{"formula": "monoclinic HfVS2Se2", "sg": "Pm", "case": "2D sheet, 1-layer-thick film", "xc": "vdW-DF2", "remark": "doubtful: it includes the strain energy of another functional's geometry", "energy of formation [eV per atom]": -1.0}